DFT results

At the SCAN0 level, Na$_{4}$H$_{2}$O$_{2}$BrCl [Pm] (remark: doubtful: it includes the strain energy of another functional's geometry) shows an energy of mixing from Na2HOCl and Na2HOBr in the P21/m structure of 3.559 meV/atom.